Simulation summary

r2SCAN on HSE06 geometries run on 3C-SiC, B incorporated on the Si sublattice (B(Si)), 3C polytype, charge 0, spin 1/2, about C3v symmetry, nucleus: C with 4 Si at 1.89 to 1.90 Å, 2.96 Å from the atom with the most spin, mean of 3 alike (remark: in a test radical the isotropic part was over 25% off the all-electron value) finished: ¹³C isotropic hyperfine parameter a_iso = 16.5 MHz, axial component b of the carbon-13 hyperfine tensor (A∥ = a + 2b) = 5.14 MHz